Computed values

When a near-interface V_Ga for Si3N4 on polar-face Al0.25Ga0.75N (site 3.2 Å inside Al0.25Ga0.75N from interface 1, where the metal face (0001) of Al0.25Ga0.75N meets Si3N4, with 4 N nearest neighbours) is calculated with HSE06 (remark: one site in one model; this method missed its lab check), the thermodynamic charge transition level ε(0/-1) referenced to the Al0.25Ga0.75N valence band maximum is 1.61 eV, the E_C − E_t (0/-1, Al0.25Ga0.75N) is 2.11 eV, the Fermi level above the amorphous Si3N4 VBM at which charge states 0 and -1 have equal formation energy is 0.82 eV, the separation between the amorphous Si3N4 conduction-band edge and the 0/-1 trap level, E_C − E_t is 3.62 eV, the thermodynamic charge transition level ε(-1/-2) referenced to the Al0.25Ga0.75N valence band maximum is 1.92 eV and the E_C − E_t (-1/-2, Al0.25Ga0.75N) is 1.80 eV. When interstitial H near the Al2O3/Al0.25Ga0.75N(0001) interface (5.0 Å into the Al0.25Ga0.75N from interface 2, the N face, (000-1), of Al0.25Ga0.75N against Al2O3, bonded to 1 N at charge +1, bonded to 2 Al + 1 Ga at charge -1) is calculated with HISS (remark: one site in one model; the same calculation in HSE06 missed its lab check), the thermodynamic charge transition level ε(+1/-1) referenced to the Al0.25Ga0.75N valence band maximum is 3.71 eV.